Calculated properties

RPBE//rev-vdW-DF2 predicts that CH₃O on Al-terminated Al₃Ta(110) with 10.8 O atoms per nm² preadsorbed (supercell area of 1.4 nm²) (remark: the same calculation in rev-vdW-DF2 missed its lab check on clean surfaces; the surface itself rearranges; the layer rearranges into a lower form than its reference; the layer has a lower arrangement that the search missed) has a formation energy taking CH₄(g), H₂O(g) and H₂(g) as reference states of -0.84 eV and a change in adsorption energy relative to the clean surface (positive = weaker binding) of -1.04 eV.
DD-PBE0 on HSE06 geometries gives La at the Zr position complexed with Nb at the Zr position in baddeleyite (ZrO₂) (charge -1, spin 1/2, about C1 symmetry, nucleus: O with 3 Zr at 2.08 to 2.35 Å, 1 Nb at 2.25 Å and 1 O at 2.39 Å, 2.25 Å from the atom with the most spin) a ¹⁷O A_iso of -0.03 MHz, a ¹⁷O anisotropic HFCC A_aniso (A∥ = A_iso + 2A_aniso) of -3.04 MHz and an atomic spin population (Voronoi partitioning) of 0.028 electrons.
r²SCAN+rVV10 gives the band of the symmetric Ru-O stretch of O bonded to C and three Ru (mixed with the skeletal bend at Ru bonded to O and 9 Ru; motion of the slab's own bonds; one mode per cell) at the reacting site before the step OMe* + H* → MeOH (earlier: MeOH dissociates at a bond to H) on bare Ru(0001) (1.0 nm² cell) (remark: not checked against measurements) a surface-normal component of the infrared intensity per cell of 0.8 km/mol.
r²SCAN+rVV10 with HSE06 band edges predicts that Pd at the Cd position in wurtzite CdSe has a highest thermodynamically stable charge state of 1 e and a lowest stable charge state of -1 e.
ωB97X-D3(BJ) gives the gas-phase reaction Zr(NH₂)Cl₃ + NH₃ → Zr(NH₂)₂Cl₂ + HCl a ΔS‡ (298 K, 1 bar, singlet path, vs. separated reactants) of -154.1 J/(mol K) and a zero-point energy correction to the activation enthalpy from separated reactants (singlet pathway) of -5.2 kJ/mol.
PBEsol predicts that a homoepitaxial Al adatom on Al(111) under 3% biaxial tensile strain (remark: the same calculation in r2SCAN+rVV10 missed its lab check on metal adatoms) has an adsorption energy referenced to the isolated gas-phase atom (negative if bound) of -3.154 eV.
r²SCAN+rVV10 predicts that the reaction Sn-O + NH3 → Sn-NH2 + H-O of one molecule with one Sn-O bond in amorphous phase of ZnSnO₃ (attack on Sn with 5 O ligands, at one bond of length 1.96 Å selected for a low TS, leaving O attached to 1 Sn and 2 Zn at 110° and 112° relative to the bond) (remark: barely checked against measurements; a learned potential made the glass; other bonds change too; probably about 0.2 eV too low, to judge by coupled cluster on molecules; the search is unsure in glasses with a metal; the attacked bond doesn't fully break; a higher saddle may lie on the way) has a transition-state energy above the molecule's lowest state beside the bond of 0.54 eV.
HISS predicts that an O vacancy with added H and OH near the interface of SiO2 on the polar faces of 4H-SiC (0.7 Å into the amorphous SiO2 from interface 2, the C face, (000-1), of 4H-SiC against SiO2) (remark: one site in one model; shallow levels aren't counted; a lower structure may be missing; its depth differs with its charge) has a lowest-energy charge state throughout the 4H-SiC gap of 0.00 e.
r²SCAN with semicore states predicts that an O atom (bonded to 2 Ga and 1 Zn at 1.84 to 1.96 Å) in amorphous Ga-Zn mixed oxide with a molar Ga-to-Zn ratio of 5:1 (non-defective cell, melt-quench realization 7) (remark: such values missed their lab check; a learned potential made the glass) has a ¹⁷O QCC (C_Q) of 4.75 MHz.
PBEsol on r²SCAN+rVV10 geometries gives ferroelectric t-KNbO₃(001) (P4mm) between (001)-oriented vanadium plates with no voltage across them (16 cation planes thick, ending in NbO2 below and KO above, bcc V strained to fit the film, abrupt single-domain model, polarized away from the top interface) (remark: the same calculation in HSE06 missed its lab check; the electrode is strained by up to 5.8%; sensitive to the k-mesh; carriers spilled into the film in r2SCAN+rVV10, so barriers and fields reflect a pinned band edge, not the interface) an electron Schottky barrier height with polarization pointing away from the interface of -0.41 eV, an electron Schottky barrier height with polarization pointing toward the interface of -0.26 eV, a hole injection barrier at the electrode from which the polarization points away of 1.96 eV and a depth of the valence-band maximum below the electrode Fermi level (P toward the interface) of 1.81 eV.
r²SCAN with half a core hole gives an O atom (neighbours In at 2.05 Å (which has 4 O), In at 2.11 Å (6 O), In at 2.28 Å (6 O)) in amorphous In-Ga-Zn oxide (In:Ga:Zn = 3:2:1) (defect-free, quenched sample 5, 1 eV broadening, energy scale calibrated to ZnO's measured peak) (remark: such values missed their lab check; a learned potential made the glass) an O K-edge absorption onset at a cross section of 0.25 Mb of 530.97 eV, an E_centroid (O K-edge XAS, 528–548 eV) of 537.86 eV, a position of the 1st of 2 absorption peaks at the O K edge of 532.9 eV and an O K-edge absorption peak energy (2nd of 2 peaks) of 538.0 eV.
PBEsol on HSE06 geometries predicts that Ag at the Zn position complexed with Na at the Zn position in wurtzite ZnO (net charge -1, electron spin 1/2, roughly Cs local symmetry) (remark: sensitive to the k-mesh) has a net unpaired spin on all silver atoms combined of 0.33 electrons, a net unpaired spin on all sodium atoms combined of 0.00 electrons, a net unpaired spin on all oxygen atoms combined of 0.60 electrons and a net unpaired spin on all zinc atoms combined of 0.07 electrons.
r²SCAN+rVV10 predicts that the band of the symmetric C-H stretch of CH3 bonded to C (the lower in wavenumber of 2 such; one mode per cell) at the reacting site after the step ZnEt2 → ZnEt* + Et* on bare Rh(111) (1.0 nm² cell) (remark: the product may have lower forms) has an avg. bond length (stretching bonds) of 1.103 Å and an axial component of the bond's Cartesian interatomic force constant of 27.1 eV/Å².
PBEsol with a finer k-mesh on r²SCAN+rVV10 geometries gives the short-circuited CoSi₂/o-Hf₀.₅Zr₀.₅O₂/CoSi₂ heterostructure (polar Pca2_1 phase, Si-terminated electrodes, all layers (001)-oriented) (8 cation planes thick, ordered alloy, fluorite-type CoSi2 strained to fit the film, abrupt single-domain model, polarization counted from cubic fluorite, with 1/2 O added and 1/2 H added for each outermost cation at its top interface, polarized away from the top interface) (remark: not checked against measurements; the electrode is strained by up to 5.1%; an electrode reconstructed; includes any change in the interface's reconstruction) an energy of OH addition to the stoichiometric interface with respect to O₂ and H₂ at 0 K, uncorrected of -4.40 eV per OH added.
transition-state theory on r²SCAN+rVV10 predicts that Ag/Pt(100) (single adatom) (remark: this method missed its lab check on barriers) has a surface-diffusion hop rate per path, lowest-barrier direction, 25 °C of 980 s⁻¹, a surface-diffusion hop rate per path, lowest-barrier direction, 100 °C of 76000 s⁻¹, a surface-diffusion hop rate per path, lowest-barrier direction, 250 °C of 1.1e+07 s⁻¹ and a surface-diffusion hop rate per path, lowest-barrier direction, 400 °C of 1.7e+08 s⁻¹.
rev-vdW-DF2 predicts that an adlayer of Me-amd on Al/Cu-terminated θ-CuAl2(101) (1.88 nm² cell, Me-amd: N,N'-dimethylacetamidinate) (remark: not checked against measurements; the surface itself rearranges) has an average formation energy per adsorbate at a coverage of 1.6 nm⁻², relative to gas-phase CH₄, NH₃ and H₂ of 2.89 eV, an average formation energy per adsorbate at a coverage of 3.7 nm⁻², relative to gas-phase CH₄, NH₃ and H₂ of 3.31 eV and an average formation energy per adsorbate at a coverage of 4.3 nm⁻², relative to gas-phase CH₄, NH₃ and H₂ of 3.53 eV.
DD-r²SCAN gives Pd at the Ga position in CuAu-I ordered In₀.₅Ga₀.₅As (μ_tot(q = 0) = 1 μB, μ_tot(q = -1) = 0 μB) (remark: such barriers missed their lab check, and real ones can be far lower) an Eb,n (classical, CC diagram, q = 0 before capture) of 0.03 eV, a Marcus-theory energy barrier to electron capture, initial charge 0 of 0.01 eV and a Marcus-theory energy barrier to hole capture, initial charge -1 of 0.18 eV.
LAK on r²SCAN geometries gives MgZnO₂ (Pmc21) with 6.25% of the Mg sites occupied by Ce (1.3×10²¹ cm⁻³) (ordered alloy phase, periodic dopants in the neutral charge state, undoped r2SCAN lattice vectors, spin-orbit effects omitted) (remark: the same calculation in HSE06 missed its lab check) an a-axis optical mass m*_opt (undoped host, rigid bands, same electron concentration) of 0.496 mₑ, an optical effective mass along b of the undoped host in the rigid-band approximation at the same electron concentration of 0.514 mₑ and a c-axis electron conductivity mass of the pristine host under equivalent rigid-band n-type doping of 0.505 mₑ.
LAK on r²SCAN geometries predicts that an O atom (bonded to 1 In and 3 Zn; 2.47 Å from the defect) at interstitial H (charge +1; as a hydroxyl; nearest metals Zn at 2.4 Å, Zn at 2.4 Å, Zn at 2.5 Å, Zn at 2.7 Å and In at 2.7 Å) in a-InGaZnO (In:Ga:Zn = 1:1:4) (remark: such values missed their lab check; a learned potential made the glass) has a ¹⁷O QCC (C_Q) of 3.73 MHz.
r2SCAN predicts that Cd at the Ga position complexed with interstitial Ga in wurtzite GaN (space group P6₃mc) (charge 0, atom: Ga with 3 N at 1.93 to 2.07 Å, 5 Ga at 2.27 to 2.59 Å and 1 Cd at 2.71 Å, part of the defect) has a ground-state partial charge on gallium from Bader analysis of 0.81 e and a shift in the QTAIM atomic charge of Ga from its value in the defect-free crystal of -0.80 e.
HSE06 on r²SCAN geometries predicts that an O atom (bonded to 1 In and 2 Ga; 3.04 Å from the defect) at interstitial H (charge +1; as a hydroxyl; nearest metals Ga at 2.4 Å, Ga at 2.6 Å, Ga at 2.9 Å, Ga at 2.9 Å and In at 3.1 Å) in amorphous In-Ga mixed oxide with a molar In-to-Ga ratio of 1:5 (remark: such values missed their lab check; a learned potential made the glass; includes a lasting rearrangement of the glass) has a ¹⁷O QCC (C_Q) of 4.76 MHz.
rev-vdW-DF2 gives the band of the bend of SiH bonded to three Si (2 modes per cell) beside the reacting site before the step Si2H6(g) → SiH3* + SiH3* (at two bonded surface atoms (bare Si and bare Ge)) on otherwise H-saturated Si(110) surface (1.3 nm² surface cell) (remark: not checked against measurements) a surface-normal component of the infrared intensity per cell of 1.1 km/mol.
LAK ΔSCF on r²SCAN geometries gives an O atom (neighbours Ga at 1.92 Å (which has 4 O), Zn at 1.94 Å (4 O), Zn at 2.00 Å (4 O), Zn at 2.16 Å (4 O)) in amorphous Ga-Zn mixed oxide with a molar Ga-to-Zn ratio of 2:1 (non-defective cell, melt-quench realization 4) (remark: not checked against measurements; a learned potential made the glass) an O 1s XPS binding energy shift vs. the mean over O atoms in the defect-free film of 0.16 eV.
PBEsol ΔSCF on r²SCAN+rVV10 geometries predicts that a Cl atom (in Cl2OS; bonded to S; Cl-S 2.43 Å) of reacted SOCl2 (turned into CH3Cl2OS (with CH3 from the slab, on Si)) on α-cristobalite SiO₂ (101) with a trimethylsiloxy grafting density of 2.4 nm⁻² and a surface OH density of 2.4 nm⁻² (surface coverage 0.61 nm⁻²) (remark: its lab check passed, but had no case like this; one of several forms of this termination; other products may be lower) has a Cl 2p3/2 core ionization energy (relative to the vacuum level of the surface with no adsorbate, calibrated using one experimental peak) of 202.08 eV.